First-principles data

| crystal | case | functional | remark | shortest distance from the molecule's In to an inhibitor's C [Å] | height of the precursor's In above the undisturbed layer's top heavy atom [Å] | net Bader charge of the adsorbed molecule [e] |
|---|---|---|---|---|---|---|
| amorphous Al2O3 with 7.2 OH per nm² | trimethylindium adsorbed on a full inhibitor layer of aniline (bound by aniline + OH* → C6H6N* + H2O; 4.5 per nm²), 1.11 nm² cell | r2SCAN+rVV10 | one patch of a glass that a learned potential made; the slab has a lower form | 3.00 | 2.4 | -0.03 |